DFT results

a regular Si-Si bond plus S near the Si4O5N2-on-Si(001) interface (within non-crystalline Si4O5N2, 0.1 Å from interface no. 2) was studied in HSE06 (remark: one site in one model; a lower state of another sort isn't counted; the passivant doesn't stay bonded at the defect; includes a wider rearrangement of the stack; not checked against measurements), where its passivation reaction energy (negative if exothermic) exchanging atoms with orthorhombic S8 (Fermi level at mid-gap of Si) equals -0.67 eV and its passivation reaction energy (negative if exothermic) from H2S, releasing H2 (Fermi level at mid-gap of Si) equals -0.25 eV.